Calculated properties

Tl2CuTaTe4 [C2/c, monoclinic], neutral Cu vacancy; r2SCAN+rVV10; M_tot(with vacancy) − M_tot(pristine) 0.00 Bohr magnetons